AlCo2Si2 in P-3m1, no. 164, (10-10)-oriented surface, thickness t = 13.5 Å by HSE06 => workfunction 4.6 eV
Ti2MgC in R-3m, no. 166, (11-20)-oriented surface, thickness t = 6.1 Å by AM05 => workfunction 2.7 eV
Ti2NbCN2 in I4mm, (110) surface, 4.3 Å film by r²SCAN => workfunction 2.9 eV
BiRuAs in P21/c, no. 14, (010)-oriented surface, thickness t = 6.4 Å by GGA-PBEsol => workfunction 4.4 eV
SnNiPdTi in F-43m, no. 216, (110)-oriented surface, thickness t = 4.4 Å by WC => workfunction 4.2 eV
Pt3Co in I4/mmm, no. 139, (100)-oriented surface, thickness t = 3.8 Å by r²SCAN+rVV10 => workfunction 5.4 eV
Ba4LaO5 in I4, (100) surface, 4.3 Å film by GGA-PBEsol => workfunction 2.0 eV
RbCo3O6, (010) film, about 13 Å thick (on the ordered crystal's own axes), with Rh for the outermost Co by LDA => workfunction 4.9 eV